First-principles data

formula & space group & functional & result \\
\hline
ErIrGe$_2$ & #71 & r2SCAN, quasi-harmonic to first order & α$_V$/3 at 300 K (r2SCAN) 8.7 10⁻⁶/K; r2SCAN average linear TEC in the range 300–1000 K 9.0 10⁻⁶/K; mode-averaged Grüneisen parameter at 300 K calculated with the r²SCAN functional 1.66; thermal pressure coefficient αK_T at 300 K calculated with r²SCAN 3.53 MPa/K \\
pyrite-type CdS2 & Pa-3 & a thermal average over PBEsol's bands (fitted to HSE06's) & conductivity effective mass of holes from the HSE06 band structure 0.575 m0 \\
hexagonal GeN$_3$Sc$_4$ & P6$_3$/mmc & r2SCAN & formation energy -1.83 eV atom⁻¹ \\
K2NiF4-type Ba$_2$O$_4$Zr & - & HSE06 & magnetization M 0.00 μ_B/atom \\